Calculated properties

thermal ALD of Rh on Rh(111) from Rh(cod)Cp, then O2, then H2 (doses: 10 Pa for 2 s then 100 Pa for 10 s then 100 Pa for 10 s, with 5 s purges, cod: 1,5-cyclooctadiene) was studied in a mean-field microkinetic model on optB88-vdW//rev-vdW-DF2 (worse than guessing on published processes) (remark: this model missed its lab check; the model has no sink for the precursor's carbon, so any that stays limits growth; self-limited growth), where its net areal density of Rh atoms added per cycle at 200 °C equals 1.1 atoms/nm², its net areal density of Rh atoms added per cycle at 300 °C equals 1.4 atoms/nm² and its net areal density of Rh atoms added per cycle at 400 °C equals 1.4 atoms/nm².